When orthorhombic La₈Ga₆AlTl in Fmm2 is calculated with PBEsol, the calculated band gap is 0.0 eV.

We ran PET-MAD-S 1.6 (machine-learned potential) on tetragonal Ti₂NbZn₃ in P4/mmm and found that its shear modulus (Hill average) is 48.68 GPa, its Young's modulus (Hill average) is 128.5 GPa, its elastic constant C11 is 157.8 GPa, its elastic constant C12 is 82.27 GPa, its elastic constant C13 is 107.7 GPa and its elastic constant C33 is 165.2 GPa.

We ran SG4 on Zr replacing Hf in hexagonal HfTiAsP in P6̄m2 (1 in 8) (remark: doubtful: it includes the strain energy of another functional's geometry) and found that its substitution energy is -0.2 eV.

We ran HISS on orthorhombic Mn₄Pt₂CuAg in C222 (remark: not the ground state) and found that its volume is 16 Å³/atom.

When orthorhombic Pd₄Cu in Fmmm is calculated with EAM (force field), the bulk modulus is 177 GPa.

When the (101̄0) hexagonal CuAuO₂ surface in P6₃/mmc (7.7 Å film) is calculated with r2SCAN, the surface energy is 0.6 J/m2.

We ran r2SCAN+rVV10 on B substituting for C (2-fold site) in CsC2N5 in C2/c (1 in 8) (remark: doubtful: it includes the strain energy of another functional's geometry) and found that its substitution energy is 1.9 eV.

We ran LDA on the (110) tetragonal Ti₄FeZn surface in P4/mmm (4.2 Å film) and found that its density of states within about 0.2 eV of the Fermi level is 1.303 states/eV per atom, its spin polarisation near the Fermi level is 0.28 % and its largest spin moment on one atom is 0.525 μB.